We ran r2SCAN+rVV10 on CoAs (I4/mmm) and found that its calculated density is 6.37 g/cc, its crystal binding energy relative to isolated atoms is 4.04 eV per atom and its density of states at the Fermi energy is 0.431 per eV per atom. In the lab, CoAs (orthorhombic, Pnma) shows a density of 8.22 g/cm³ (298 K).